Simulation summary

## Ca3La3Pd4 in C2, Li-for-Pd substitution (site 1 of 3), 1 out of 12
DFT-PBEsol results
substitution energy: 1.79 eV